{"formula": "SrO2", "sg": "Cmce", "case": "temperature: 600, bands: hse06, doping: 21", "xc": "Boltzmann transport with scattering in proportion to the density of states (r2SCAN's bands fitted to HSE06's, with spin-orbit coupling)", "n-type Seebeck coefficient S (n = 10²¹ cm⁻³, T = 600 K, τ⁻¹ ∝ DOS) [uV/K]": -238, "p-type Seebeck coefficient S (p = 10²¹ cm⁻³, T = 600 K, τ⁻¹ ∝ DOS) [uV/K]": 225}